monoclinic Hf₂TeSeH₂I₂ (Pm) / rVV10 / energy of mixing from HfTeHI and HfSeHI in the R3m structure: 2.701 meV/atom